Computed values

crystal, symmetry, case, functional, result
Ir6Pt4NiPd, P-1, -, r2SCAN+rVV10, "DOS near E_F (about ±0.4 eV) 1.211 states/eV per atom; energy of mixing ΔE_mix (reference states: Ir3Pt2Ni and Ir3Pt2Pd, both in space group C2/m) 2.983 meV atom⁻¹"
MgScPd6, P4/mmm, "neutral Mg-on-Pd antisite (next to 8 Pd and 4 Sc), 32-atom cell", HSE12s, DOS near E_F (about ±0.4 eV) 0.410 states/eV per atom